We ran r²SCAN0 on seifertite (SiO2) and found that its net magnetic moment μ is 0.0 Bohr magnetons per atom.
When Cs2LiScCl6 in Fm-3m is calculated with r2SCAN, the net magnetic moment μ is 0.0 Bohr magnetons per atom.